Computed values

Crystal & Symmetry & Theory & Energy relative to the anatase structure [meV/atom] \\
\hline
TiO$_2$(B) & C2/m & r2SCAN & 4.47 \\